Q: What does r2SCAN give for TiAuIn [P6_3/mmc]?
A: The magnetic moment per atom is 0.00 μB/atom.

Task: estimate the r²SCAN+rVV10 result for Rb2TaCl4F2 [C2/m].
Answer: magnetic moment per atom 0.00 μB/atom

Q: What does r2SCAN give for Mg2Zr6Pt [I4/mmm]?
A: The magnetic moment per atom is 0.00 μB/atom.

Q: What does r2SCAN give for UCoNiSi2 [P4/nmm]?
A: The magnetic moment per atom is 0.12 μB/atom.